First-principles data

DFT (PBEsol) run on Rb2NaLiS2 (P-4m2, #115) finished: mean electron effective mass = 0.29 m_e
DFT (PBEsol) run on In7PAs5Sb (R3m, #160) finished: formation energy = -0.16 eV/atom
MACE-MPA-0 (machine-learned potential) run on NbCuIn2 (P4/mmm, #123) finished: bulk modulus = 122 GPa
PET-MAD-S 1.6+D3(BJ) (machine-learned potential) run on CdHgZn2Se4 (Cm), -2% uniaxial strain along [100] finished: volume = 25.3 Å³/atom
DFT-LDA run on MgLaNiSi2 (I-4m2, #119) finished: formation energy = -0.61 eV/atom
hybrid DFT (HSE06) run on SrCaSi (P42/mmc, #131) finished: theoretical smallest direct gap = 0.630 eV
DFT (r2SCAN) run on MgHgTe2 (I-42d, #122) finished: lowest optical phonon at the zone centre (negative if imaginary) = 25.38 cm⁻¹
hybrid DFT (HSE06) run on M'-lutetium tantalate (P2/c, #13) finished: theoretical band gap = 5.68 eV
DFT-LDA run on Fe2AlSi (P4/mmm) finished: density of states within about 0.4 eV of the Fermi level = 0.833 states/eV per atom
N12-SX run on Ge3Si (P3m1), -1% biaxial strain in the (0001) plane finished: theoretical band gap = 0.87 eV
DFT (PBEsol) run on InSbV2O8 (P2) finished: bulk modulus = 12 GPa
DFT (PBEsol) run on ZnIn2SnO6 (R3, #146), [0001] axis strained uniaxially by -2.4% (remark: doubtful) finished: static dielectric constant = 14.1
DFT (PBEsol) run on RbKBr2F2 (Cmcm, #63), +3% biaxial strain in (100), no Poisson relaxation finished: static dielectric constant = 14.1
hybrid DFT (HSE06) run on CsYHgSe3 (Cmcm) finished: theoretical smallest direct gap = 2.337 eV; vs experimental value: band gap = 2.54 eV (orthorhombic, single crystal, (001) face, measured on (001) crystal face)
DFT (r2SCAN) run on YMn2Pb2 (I4/mmm) (remark: not the ground state) finished: volume = 24.2 Å³/atom
r2SCANh run on Cs2PdF6 (P-3m1, #164), under 20 GPa finished: theoretical band gap = 3.72 eV